Compound & Space group & Case & Functional & Remark & Result \\
\hline
Bi2Te3-type indium(III) telluride & - & +3% axial strain in the [11-20] direction & TM & - & density of states N(E) averaged over approximately EF ± 0.2 eV 0.263 states/eV per atom \\
GaIr2Zr & I4/mmm & - & PBEsol & - & θD^el 315.3 K \\
MgCd4Se5 & R3m & - & PET-MAD-S 1.6 (machine-learned potential) & - & mean atomic volume 28.3 Å^3/atom \\
Br2INbO & C2/m & - & LDA & doubtful: it includes the strain energy of another functional's geometry & heat of formation -1.64 eV/atom \\
AsFO & Pna2_1 & - & PET-OMat-S+D3(BJ) (machine-learned potential) & doubtful: it relaxed to a cell whose proportions differ from the given one's by over 8% & lowest zone-centre optic mode frequency (negative when imaginary) 53.89 cm-1 \\
GaHfRh4Zn2 & P4/mmm & - & HSE06 & without LO-TO splitting & top zone-centre optical mode 242 cm-1 \\
Al2Ga2SrZn2 & R-3m & - & PET-OMat-S (machine-learned potential) & - & K0 43 GPa \\
As2BaRu & R-3m & - & PBEsol & doubtful & mean Fermi velocity ⟨vF⟩ 3.151 10⁵ m/s \\
IrRbSe2 & R3m & - & TM & - & heat of formation -0.61 eV/atom \\
MgCuNiAl & F-43m & - & LAK & - & heat of formation -0.27 eV/atom \\
Ga5IrSc3 & P-62m & - & PBEsol & - & lowest zone-centre optic mode frequency (negative when imaginary) 102.3 cm-1; ab-plane electron-phonon resistivity at room temperature 27.93 μΩ-cm; phonon-limited electrical resistivity ρc at room temperature 24.65 μΩ-cm; λe-ph 0.217; electron mean free path at room temperature 9.398 nm \\
WTiMo2Te8 & Pmm2 & - & r2SCAN & doubtful: it includes the strain energy of another functional's geometry & heat of formation -0.32 eV/atom \\